First-principles data

formula; system; method; remark; result
Te-substituted Si3Ge (P-4m2, 0.521% of Si atoms replaced, dopant density 1.9×10²⁰ cm⁻³); chemically ordered alloy, neutral supercell dopants, site coordinated by 2 Si + 2 Ge, host r2SCAN lattice constants, mm2 site symmetry, SOC neglected; r2SCAN; "not checked against measurements; another form is close in energy, and other methods may prefer it"; "VBM shift upon doping, with host-core alignment -0.017 eV; Bloch character retained by the valence band edge 98 %; atom-projected weight of Te at the valence band edge E_V 0.4 %; spin splitting at the top of the valence band (E_minority − E_majority) 0.000 eV; conduction-band shift ΔE_c relative to the undoped crystal, aligned at the host cores -0.037 eV; spectral weight retained by the conduction band edge 98 %"
a bilayer of GaSe-type GaInTe2 (Te-Ga-In-Te from the bottom) in AbbA CaaC stacking; sites lettered from the bottom, anions in capitals; HSE06-D3(BJ) on r2SCAN+rVV10 geometries; "not checked against measurements; sensitive to the layer spacing, which this method didn't relax"; ΔE vs. AbbA BccB stacking 9.01 meV per unit cell
amorphous HfO2 surface at a coverage of 6.7 OH per nm²; "surface O atom (bonded to 2 Hf, and to Hf of the adsorbate; 2.2 Å below the adsorbate-free surface's top heavy atom) beside the adsorbed product of the step O-H* + O-Hf(NMe2)3* → (O)2Hf(NMe2)2* + HNMe2 (earlier: Hf(NMe2)4 binds at O-H and loses NMe2 as HNMe2), 0.84 nm⁻² coverage"; HSE06 ΔSCF on r2SCAN+rVV10 geometries; "its lab check passed, but had no case like this; one small patch, and a learned potential made the glass; the product may have lower forms"; "BE(O 1s) relative to E_vac of the surface prior to adsorption (single-line experimental calibration) 534.23 eV; O 1s binding energy shift relative to the substrate peak -0.12 eV"
(Na, Nb) co-substituted perovskite CaTiO3 (4 Na on Ca sites and 4 Nb on Ti sites per 8 formula units); SG P1, 1 SQS cell, unstressed; PBEsol; not checked against measurements; "wavenumber of the lowest-lying optic mode at the Brillouin-zone centre (40-atom cell, no LO–TO splitting) 66 1/cm; frequency of the highest zone-center optical mode (40 atoms per cell, no LO/TO splitting) 862 1/cm"
F-43m InSb containing 4.5×10²⁰ cm⁻³ of Ca_In defects (3.12% of In sites); periodic dopant array, charge state q = 0, cell fixed to the undoped r2SCAN+rVV10 lattice, no SOC; r2SCAN; not checked against measurements; "folding-corrected band slope dE/dk at the Fermi surface relative to the undoped band's 0.87; Bloch character of the unfolded band at the Fermi energy 90 %; proportion of the band's wavefunction weight on Ca sites at E = E_F 1.7 %; fraction of the band on the replaced host atom prior to doping, at the Fermi surface 0.7 %"
Y adatom on free-standing 1L 1H-MoSe2 with a MoSe6 nanopore (one Mo and all six Se bonded to it absent); -; r2SCAN+rVV10; "not checked against measurements; the empty opening is metastable; leaving the opening costs more"; "E_b for penetration through the sheet, from the landing site 0.02 eV; activation energy for penetration of the sheet from its lowest-energy site 0.16 eV"
reaction IrF6* → IrF5* + F* on Si-terminated IrSi(011) (axes b < a < c) precovered with 7.6 CH3 per nm²; 1.57 nm² surface supercell; optB88-vdW//rev-vdW-DF2; "the same calculation in rev-vdW-DF2 missed its lab check on clean surfaces' barriers; the layer rearranges into a higher form than its reference, and a lower one may exist"; forward activation barrier from the adsorbed reactant 0.21 eV
F-covered Ge(111); reaction H(g) + F* → HF(g) (abstraction by a radical) at a surface Ge atom, 1.25 nm² cell; r2SCAN+rVV10; not checked against measurements; "energy of adsorption before reaction, with negative values for bound states -0.02 eV; E_rxn with the gaseous product still adsorbed, relative to the separated reactants -1.78 eV; product desorption energy 0.45 eV"